Simulation summary

Crystal	Symmetry	System	Method	Remark	Result
Au3Ag7In2	P2/m	Sn substituting for In, 1 in 4	DFT-PBEsol	-	density of states within about 0.4 eV of the Fermi energy 0.316 states/eV per atom
TaPd	P4/nmm	Ti substituting for Pd, 1 in 16	DFT-PBEsol	-	density of states within about 0.4 eV of the Fermi energy 0.698 states/eV per atom
Cs2NiPt2Se4	Fmmm	neutral Ni vacancy (VNi), 36-site supercell	DD-RSH-CAM	-	calculated largest spacing between adjacent energy levels near the Fermi level 1.091 eV; calculated energy gap between occupied and unoccupied states 0.920 eV; total spin magnetic moment of the cell 2 μ_B; maximum spin magnetic moment on a single atom 0.280 μ_B
I3Y2	C2/m	neutral I vacancy (VI) (site 3 of 3), 30-site supercell	r2SCAN+D3(BJ)	-	total spin magnetic moment of the cell 1 μ_B; maximum spin magnetic moment on a single atom 0.166 μ_B
Ba3N3Ru	P63/m	-	DFT (LDA)	-	density of states within about 0.4 eV of the Fermi energy 0.726 states/eV per atom
LaNNiSi (100) surface	P4/nmm	film thickness 5.7 Å	optB86b-vdW	doubtful: it includes the strain energy of another functional's geometry	surface formation energy 1.78 J m-2
BaPtP2	P2/m	neutral Pt-on-P antisite, 32-atom cell	DFT-PBEsol	-	density of states within about 0.4 eV of the Fermi energy 0.223 states/eV per atom
AuCuO2 (10-10) surface	P63/mmc	film thickness 10.3 Å	hybrid DFT (HSE06)	-	calculated band-gap energy 0.00 eV
ordered AlP0.5As0.5	P3m1	substitutional Sn on the Al site (SnAl) (site 5 of 8), sublattice concentration 1/32	DFT-PBEsol	doubtful: the moment doesn't fit the electron count, so bands are partly filled on this k-mesh	total spin magnetic moment of the cell 0.556 μ_B; maximum spin magnetic moment on a single atom 0.071 μ_B
HfPtS2Se2	P3m1	neutral S antisite on the Se site (SSe) (next to 3 Hf), 24-site supercell	DSH+SOC	-	calculated largest spacing between adjacent energy levels near the Fermi level 0.938 eV; calculated energy gap between occupied and unoccupied states 0.938 eV
AsGa4InSb4	R3m	neutral As antisite on the Sb site (AsSb) (site 4 of 4), 30-site supercell	DFT-PBEsol	-	density of states within about 0.4 eV of the Fermi energy 0.067 states/eV per atom
ordered Hg0.2Zn0.8Te (11-20) surface	R3m	film thickness 6.5 Å	DFT (r2SCAN)	-	ionization potential 5.40 eV